Computed values

* reaction Ru(dmpd)2* + O* → Ru(CH3C(CH2)CHC(CH2)CH2)(dmpd)* + OH* on Ru(10-15) precovered with 5.9 O per nm², 1.69 nm² cell, dmpd: 2,4-dimethylpentadienyl: optB88-vdW//rev-vdW-DF2 (remark: the same calculation in rev-vdW-DF2 missed its lab check on clean surfaces' barriers; the layer rearranges into a higher form than its reference, and a lower one may exist; the search may have missed a lower arrangement of the layer; it binds differently on the clean surface; the clean surface's cell may differ in width) TS energy shift, covered minus clean surface, gas-referenced 1.66 eV